Formula, Space group, Case, Theory, "m_Mg, lowest-energy state [μ_B]", ΔV_rel (ground state) [Å^3], d_min(Mg-V) in the lowest-energy configuration [Å], d_min(Mg-Al) in the lowest-energy configuration [Å]
V2AlC, P63/mmc, "Mg migration by the vacancy mechanism, on Al's site, paired with a vacancy of Al", DFT (r2SCAN), 0, 3.1, 2.75, 2.88